DFT results

Crystal	Space group	System	expt.	Method	Remark	Result
BN	F-43m	point defect Clᵢ	-	HSE06	a lower state may be missing; the host's gap may be too narrow; this method missed its lab check	(+1/0) defect level above the top of the valence band 3.42 eV; (+1/0) defect level below the bottom of the conduction band 2.37 eV
MgO	-	point defect Arᵢ	-	G₀W₀@r2SCAN + r2SCAN relaxation energies	the carriers may be the host's own; a lower state may be missing; the host's gap may be too narrow; the carriers probably lie mostly on the host's atoms; the guest may have taken a host atom's site; not converged with the cell's size; not checked against measurements	(+2/0) defect level above the top of the valence band 4.08 eV
GaN	-	point defect Gaᵢ, net magnetization 0 μB (q = +3), 1 μB (q = +2)	-	HISS	this method missed its lab check	(+3/+2) defect level above the top of the valence band 2.36 eV; (+3/+2) defect level below the bottom of the conduction band 1.70 eV
3R-MoS₂	-	point defect Zr_Mo	-	G₀W₀@r2SCAN + r2SCAN+rVV10 relaxation energies	less sure for a partly filled d or f shell; not converged with the cell's size; not checked against measurements	(-1/-2) defect level above the top of the valence band 0.68 eV
ruthenium atom replacing sulfur in a free-standing 2H-WS₂ monolayer	-	-	-	HSE06	such values missed their lab check	(+1/0) defect level above the top of the valence band 0.29 eV; (+1/0) defect level below the bottom of the conduction band 2.07 eV; CTL (+1/0) w.r.t. vacuum -5.83 eV; (0/-1) defect level above the top of the valence band 2.20 eV; (0/-1) defect level below the bottom of the conduction band 0.16 eV; CTL (0/-1) w.r.t. vacuum -3.91 eV
N_O defect in a-In-Ga-Zn-O with a cation ratio of In:Ga:Zn = 10:1:1	-	O site with initial bond lengths O–In = 2.08, 2.11, 2.52 Å and O–Zn = 2.09 Å	-	HSE06	a learned potential made the glass; not checked against measurements, and a related check on crystals missed; one site in one model; may include the glass's own relaxation	(+1/-1) defect level above the top of the valence band 1.54 eV
rutile GeO₂	P4₂/mnm	point defect Mg_Ge	-	HSE06	the host's gap may be too narrow	(0/-1) defect level above the top of the valence band 0.50 eV; (0/-1) defect level below the bottom of the conduction band 3.30 eV; (-1/-2) defect level above the top of the valence band 0.81 eV; (-1/-2) defect level below the bottom of the conduction band 3.00 eV
polar orthorhombic HfO₂	Pca2₁	point defect Ta_Hf, M_tot = 1 μ_B at q = -2, M_tot = 0 μ_B at q = -3, metastable state at q = -3	-	HISS	one charge is never the lowest (negative U); this method missed its lab check	(-2/-3) defect level above the top of the valence band 6.10 eV; (-2/-3) defect level below the bottom of the conduction band 0.86 eV
Br on Se's site in free-standing monolayer 1T-ZrSe2	-	-	-	r2SCAN+rVV10 + SOC	a shallow level, mostly set by the cell's size; depends on the cell's size; such values missed their lab check	(+1/0) defect level above the top of the valence band 0.52 eV; (+1/0) defect level below the bottom of the conduction band 0.17 eV; CTL (+1/0) w.r.t. vacuum -5.31 eV
zinc-blende GaAs	F-43m	Br on As's site	-	G₀W₀@r2SCAN + r2SCAN relaxation energies	not converged with the cell's size; spin-orbit coupling matters here, and is left out; a charge may not be stable; not checked against measurements	(+2/+1) defect level above the top of the valence band 1.37 eV; (+1/0) defect level above the top of the valence band 1.33 eV
CuAu-I GaAlAs2	-	Bi on Al's site, an ordered alloy	-	DD-RSH-CAM	spin-orbit coupling matters here, and is left out	(+2/+1) defect level above the top of the valence band 0.55 eV; (+2/+1) defect level below the bottom of the conduction band 1.49 eV; (+1/0) defect level above the top of the valence band 1.05 eV; (+1/0) defect level below the bottom of the conduction band 0.99 eV
single interstitial In atom in a-Ta₂O₅	-	most stable site in each amorphous cell, cell-averaged	-	HSE06 on r2SCAN geometries	not checked against measurements; a learned potential made the glass	(+3/+1) defect level above the top of the valence band 3.13 eV
Si_S in free-standing monolayer 1T-HfS₂	-	-	-	HSE06	depends on the cell's size; one charge is never the lowest in HSE06 (negative U); such values missed their lab check	(+1/0) defect level above the top of the valence band 1.49 eV; (+1/0) defect level below the bottom of the conduction band 0.70 eV; CTL (+1/0) w.r.t. vacuum -5.57 eV
Si	-	point defect Cu_Si, net magnetization 0 μB (q = -1), 1 μB (q = -2)	Si (Fd-3m): defect level below the conduction band 0.16 eV (for Cu, double acceptor, substitutional), defect level below the conduction band 0.167 eV (for Cu, substitutional, double acceptor, -/2- transition, thermal activation energy, DLTS)	HSE06	the spin is unsure	(-1/-2) defect level above the top of the valence band 0.96 eV; (-1/-2) defect level below the bottom of the conduction band 0.18 eV
galena (PbS)	Fm-3m	Sn on Pb's site	-	DD-RSH-CAM	a charge may not be stable; spin-orbit coupling matters here, and is left out; this method missed its lab check	(+2/0) defect level above the top of the valence band 0.01 eV; (+2/0) defect level below the bottom of the conduction band 0.58 eV
Sn-for-Se substitution in suspended single-layer SnSe with puckered (phosphorene-like) structure	-	-	-	dielectric-dependent range-separated hybrid r2SCAN	one charge is never the lowest in HSE06 (negative U); an unsure charge correction; a charge is only barely stable; such values missed their lab check	(+2/+1) defect level above the top of the valence band 0.59 eV; (+2/+1) defect level below the bottom of the conduction band 1.61 eV; CTL (+2/+1) w.r.t. vacuum -4.50 eV
an adatom of Se on free-standing monolayer PdSe2 (pentagonal)	-	-	-	r2SCAN+rVV10	such values missed their lab check	(0/-1) defect level above the top of the valence band 1.80 eV; (0/-1) defect level below the bottom of the conduction band -0.19 eV; CTL (0/-1) w.r.t. vacuum -3.81 eV
quartz (SiO₂)	P3₂21	Hᵢ-As_Si complex, M_tot = 1 μ_B at q = -1, M_tot = 0 μ_B at q = -2, metastable state at q = -1	-	DD-r2SCAN	one charge is never the lowest (negative U); the pair isn't bound at some charges	(-1/-2) defect level above the top of the valence band 8.28 eV; (-1/-2) defect level below the bottom of the conduction band 2.30 eV
4H-SiC	P6₃mc	point defect Pt_Si, hexagonal Si site, spin moment 1 μB in charge state +1 and 2 μB in charge state 0	-	HISS	the spin is unsure; this method missed its lab check	(+1/0) defect level above the top of the valence band 1.33 eV; (+1/0) defect level below the bottom of the conduction band 2.35 eV
diamond (C)	-	B_C-B_C complex, most stable geometry for each charge state	-	DD-r2SCAN	the pair may not be bound	(-1/-2) defect level above the top of the valence band 2.91 eV; rate of change with pressure of ET − EV for the (-1/-2) level 0 meV/GPa; d[EC − ε(-1/-2)]/dP 6 meV/GPa
alpha-Si3N4	P31c	interstitial Ag	-	DD-RSH-CAM	a lower state may be missing; less sure for a partly filled d or f shell; a charge may not be stable; this method missed its lab check	(+1/0) defect level above the top of the valence band 5.70 eV; (+1/0) defect level below the bottom of the conduction band 1.55 eV; (0/-1) defect level above the top of the valence band 5.77 eV; (0/-1) defect level below the bottom of the conduction band 1.48 eV
O_i in low-density a-InGaZnO₄ (ρ = 5.53 g/cm³)	-	averaged across sites	-	HSE06	a learned potential made the glass; not checked against measurements, and a related check on crystals missed	(0/-2) defect level above the top of the valence band 1.41 eV
C-for-S substitution in suspended single-layer GeS with puckered (phosphorene-like) structure	-	-	-	HSE06	such values missed their lab check	(0/-1) defect level above the top of the valence band 1.58 eV; (0/-1) defect level below the bottom of the conduction band 0.88 eV; CTL (0/-1) w.r.t. vacuum -4.01 eV; (-1/-2) defect level above the top of the valence band 2.51 eV; (-1/-2) defect level below the bottom of the conduction band -0.06 eV; CTL (-1/-2) w.r.t. vacuum -3.08 eV
paratellurite (TeO₂)	-	point defect Sb_Te	-	DD-RSH-CAM	the host's gap may be too wide; this method missed its lab check	(+1/-1) defect level above the top of the valence band 1.52 eV; (+1/-1) defect level below the bottom of the conduction band 3.41 eV
Ge	-	point defect Mn_Ge, most stable geometry for each charge state	Ge (Fd-3m): defect level above the valence band 0.16 eV (for Mn, double acceptor, first level (0/-))	DD-r2SCAN	-	(-1/-2) defect level above the top of the valence band 0.39 eV; rate of change with pressure of ET − EV for the (-1/-2) level 19 meV/GPa; d[EC − ε(-1/-2)]/dP 29 meV/GPa
Ga-substitutional Cd in freestanding ML GaS	-	-	-	r2SCAN+rVV10	such values missed their lab check	(+1/0) defect level above the top of the valence band 0.15 eV; (+1/0) defect level below the bottom of the conduction band 2.65 eV; CTL (+1/0) w.r.t. vacuum -6.34 eV; (0/-1) defect level above the top of the valence band 0.95 eV; (0/-1) defect level below the bottom of the conduction band 1.86 eV; CTL (0/-1) w.r.t. vacuum -5.54 eV
rutile MgF₂	P4₂/mnm	point defect P_F	-	DD-RSH-CAM	the host's gap may be too wide	(+4/+3) defect level above the top of the valence band 6.45 eV; (+4/+3) defect level below the bottom of the conduction band 7.75 eV; (+3/+2) defect level above the top of the valence band 6.73 eV; (+3/+2) defect level below the bottom of the conduction band 7.47 eV; (0/-1) defect level above the top of the valence band 9.99 eV; (0/-1) defect level below the bottom of the conduction band 4.22 eV
AlN	-	point defect Cᵢ	-	HSE06	a lower state may be missing; the host's gap may be too narrow; this method missed its lab check	(0/-1) defect level above the top of the valence band 3.74 eV; (0/-1) defect level below the bottom of the conduction band 1.85 eV; (-1/-2) defect level above the top of the valence band 4.27 eV; (-1/-2) defect level below the bottom of the conduction band 1.33 eV
interstitial O in amorphous In-Ga-Zn oxide (In:Ga:Zn = 1:1:4)	-	mean over sites	-	r²SCAN	a learned potential made the glass; not checked against measurements, and a related check on crystals missed	(0/-2) defect level above the top of the valence band 0.37 eV
YAG (Y3Al5O12)	Ia-3d	W on Al's site, on the 16a site with 6 O neighbours at a mean 1.92 Å	-	DD-RSH-CAM	spin-orbit coupling matters here, and is left out; less sure for a partly filled d or f shell; the carriers may be the host's own; a charge may not be stable; the host's gap may be too wide	(0/-1) defect level above the top of the valence band 7.47 eV; (0/-1) defect level below the bottom of the conduction band 0.61 eV
H adatom on free-standing monolayer 2H-WTe₂	-	-	-	rev-vdW-DF2	the same atoms are lower as another defect; such values missed their lab check	(+1/0) defect level above the top of the valence band 0.65 eV; (+1/0) defect level below the bottom of the conduction band 0.44 eV; CTL (+1/0) w.r.t. vacuum -4.24 eV; (0/-1) defect level above the top of the valence band 1.02 eV; (0/-1) defect level below the bottom of the conduction band 0.08 eV; CTL (0/-1) w.r.t. vacuum -3.88 eV
YAl₃N₄	Cm	point defect Coᵢ, ordered alloy	-	G₀W₀@r2SCAN + r2SCAN relaxation energies	a lower state may be missing; less sure for a partly filled d or f shell; the host's gap may be too narrow; not converged with the cell's size; not checked against measurements	(0/-1) defect level above the top of the valence band 3.38 eV